First-principles data

| compound | symmetry | system | functional | result |
|---|---|---|---|---|
| Ge₆Si₅C | No. 25 | Al_Si center (site 2 of 5), substituted fraction x = 1/20 | PBEsol | density of states within about 0.4 eV of the Fermi level 0.110 states/eV per atom |
| Pd₃PtZnCd | No. 139 | - | r2SCAN+SOC | density of states within about 0.4 eV of the Fermi level 0.602 states/eV per atom |
| paramelaconite (Cu₄O₃) | - | P_O center (site 1 of 2), substituted fraction x = 1/12 | LDA | density of states within about 0.4 eV of the Fermi level 0.393 states/eV per atom; net spin moment of the cell 0.000 μB; largest spin moment on one atom 0.000 μB |
| AuCu₃ | No. 47 | Pd_Au center, substituted fraction x = 1/8 | r2SCAN+SOC | density of states within about 0.4 eV of the Fermi level 0.282 states/eV per atom |
| Rh₂In₉ | No. 14 | - | r2SCAN+rVV10 | density of states within about 0.4 eV of the Fermi level 0.305 states/eV per atom |
| Pt₅Sn | No. 65 | - | WC | density of states within about 0.4 eV of the Fermi level 0.809 states/eV per atom |
| HfRh₄Zn₂Ga | No. 123 | neutral V_Hf center, calculated in a cell of 32 atoms | HSE06 | density of states within about 0.4 eV of the Fermi level 0.289 states/eV per atom |
| Y₂CuGa | No. 123 | Li_Ga center, substituted fraction x = 1/8 | r²SCAN | density of states within about 0.4 eV of the Fermi level 0.666 states/eV per atom |
| Hf₄W₂Al₅Sn | No. 10 | two widely spaced dopants | optB88-vdW | density of states within about 0.4 eV of the Fermi level 0.630 states/eV per atom |
| Zr₂Co | No. 140 | Sc_Zr center, substituted fraction x = 1/16 | HISS | density of states within about 0.4 eV of the Fermi level 0.676 states/eV per atom |
| Mg₄FePt₅Pd₄ | No. 9 | two widely spaced dopants | r²SCAN | density of states within about 0.4 eV of the Fermi level 0.510 states/eV per atom; spin polarisation near the Fermi level -23.67 %; net spin moment of the cell 8.038 μB; largest spin moment on one atom 3.475 μB; interaction energy of the pair (negative for attraction) 0.155 eV |
| HfTe₃ | No. 11 | Bi_Hf center, substituted fraction x = 1/8 | rVV10 | density of states within about 0.4 eV of the Fermi level 0.397 states/eV per atom |
| Ba3Fe2BiO9 | P-3m1 | neutral Fe vacancy, 30-atom cell | HSE06 | density of states within about 0.4 eV of the Fermi level 0.095 states/eV per atom; spin polarisation near the Fermi level 75.86 %; net spin moment of the cell 10 μB; largest spin moment on one atom 3.730 μB |
| epsilon-TiO | - | Lu_Ti center (3-fold site), substituted fraction x = 1/18 | r2SCAN+SOC | density of states within about 0.4 eV of the Fermi level 0.136 states/eV per atom |
| PdBr2 | P42/mnm | Se substituting for Br, 12.5% Se | TM | density of states within about 0.4 eV of the Fermi level 0.569 states/eV per atom |
| Y₂RhGa₆ | No. 147 | neutral Nᵢ center, calculated in a cell of 27 atoms | LDA | density of states within about 0.4 eV of the Fermi level 0.430 states/eV per atom |